formula	space group	functional	result
NaH2P3O6F6	C2/c	r²SCAN+rVV10	formation energy -2.39 eV per atom
NaAg2PO4	I-42m	DD-r²SCANH with spin-orbit coupling	excess of the least direct gap over the band gap by DD-r2SCANH 0.29 eV
LiAlAsCl₇	P6₃mc	r²SCAN+D4	density 2.21 g/cm³; energy above competing phases 48 meV/atom
Ni2Mn5O12	P-1	PBE	calculated least direct gap 0.72 eV
Sc₃Mn₂Si₃	Cmcm	r2SCAN	formation energy -0.72 eV per atom
La₂MgTiAl₂	C2/m	r2SCAN	net magnetic moment 0.00 μB per atom
Cs₂MnFeCl₆	P3̄m1	r²SCAN+rVV10	net magnetic moment 0.00 μB per atom
potassium hexaiodotellurate(IV) (K₂TeI₆)	R3̄	r²SCAN+rVV10	density 4.27 g/cm³; energy above competing phases 16 meV/atom; cohesive energy 2.29 eV/atom
YSc₃S₆	C2/m	r2SCAN	formation energy -2.26 eV per atom
Sn2IF3	Cmcm	HSE06	calculated band gap 3.25 eV
ScVMo₂C₄	P3̄m1	r2SCAN	density 6.77 g/cm³; cohesive energy 6.67 eV/atom; states at Fermi level 0.46 per eV per atom
Zn₃MnO₄	P3m1	LDA+U	twist of the spin spiral, by the generalised Bloch theorem 759 ° per nm
LuNi₄Si	Cmmm	r2SCAN	density 9.36 g/cm³; cohesive energy 5.20 eV/atom; states at Fermi level 0.567 per eV per atom
YCdSbTe	P3m1	HSE06	calculated band gap 0.52 eV
SbBrCl₂	P2₁/m	r²SCAN+rVV10	calculated least direct gap 3.54 eV
trigonal diyttrium dioxide sulfide	-	r²SCAN+rVV10	volume 16.3 Å³ per atom